We ran DFT (r2SCAN) on La2O2Te (P63/mmc) and found that its in-plane (ab) hole effective mass is 0.65 mₑ and its mh* along c is 3.0 mₑ. When orthorhombic thallium lead iodide (Tl3PbI5) (P212121) is calculated with r2SCAN+rVV10, the mh* along b is 1.8 mₑ, the mh* along c is 2.3 mₑ and the hole mass along the a-axis is 5.4 mₑ. We ran r2SCAN+rVV10 on monoclinic rubidium magnesium aluminum antimonide (RbMgAlSb2) (C2/m) and found that its mh* along b is 0.22 mₑ, its hole effective mass at 6° from the c* axis is 6.6 mₑ and its effective mass of holes at 6° to the a-axis is 11 mₑ. When Ba2RuO5(OH) (Cm) is calculated with DFT (r2SCAN), the mh* along b is 5.8 mₑ and the hole effective mass at 4° from the c* axis is 8.4 mₑ. When monoclinic potassium silver hafnium sulfide (KAgHfS3) (P21/m) is calculated with DFT (r2SCAN), the mh* along b is 0.48 mₑ, the effective mass of holes in the [101] direction is 1.5 mₑ and the hole eff. mass (6° from [10−1]) is 46 mₑ. When monoclinic Sb2Te2O7 (C2/m) is calculated with r2SCAN+rVV10, the hole mass along the a-axis is 0.87 mₑ, the mh* along b is 1.4 mₑ and the hole effective mass mh* normal to the (001) plane is 20 mₑ. When C11H15N3OS (P-1) is calculated with r2SCAN+rVV10, the effective mass of holes at 7° to the a-axis is 2.5 mₑ, the hole effective mass mh* at 8° from the b* axis is 14 mₑ and the hole effective mass at 2° from the c* axis is 24 mₑ. We ran DFT (r2SCAN) on monoclinic lithium zirconium fluoride (Li2ZrF6) (C2/c) and found that its mh* along b is 3.6 mₑ, its mh* along c is 9.2 mₑ and its hole effective mass perpendicular to the bc plane is 22 mₑ. When monoclinic barium magnesium uranium sulfide (Ba2MgUS6) (P21/c) is calculated with r2SCAN+rVV10, the hole effective mass at 7° from the c* axis is 1.7 mₑ, the effective mass of holes at 7° to the a-axis is 2.7 mₑ and the mh* along b is 2.9 mₑ. When trigonal hafnium titanium sulfide (HfTi2S6) (P-31m) is calculated with r2SCAN+rVV10, the in-plane (ab) hole effective mass is 1.1 mₑ and the mh* along c is 0.29 mₑ. We ran r2SCAN+rVV10 on monoclinic strontium lead iodide (SrPbI4) (P2/m) and found that its hole eff. mass (15° from [101]) is 0.54 mₑ, its hole eff. mass (23° from [10−1]) is 2.8 mₑ and its mh* along b is 4.2 mₑ. When CdIn2F8 (C2/m) is calculated with DFT (r2SCAN), the mh at 7° to the (100) plane normal is 3.5 mₑ, the mh* along b is 7.3 mₑ and the hole effective mass at 7° from the c axis is 13 mₑ. We ran r2SCAN+rVV10 on hexagonal cesium erbium sulfide (CsErS2) (P63/mmc) and found that its in-plane (ab) hole effective mass is 0.83 mₑ and its mh* along c is 11 mₑ. When monoclinic InNb(PO4)2(SO4) (Cc) is calculated with DFT (r2SCAN), the mh* along c is 9.8 mₑ. When monoclinic C3H7O5P (P21/c) is calculated with r2SCAN+rVV10, the effective mass of holes at 2° to the a-axis is 5.9 mₑ, the mh* along b is 13 mₑ and the hole effective mass at 2° from the c* axis is 15 mₑ. When rhombohedral LiBePO4 (R3) is calculated with DFT (r2SCAN), the in-plane (ab) hole effective mass is 12 mₑ and the mh* along c is 5.8 mₑ.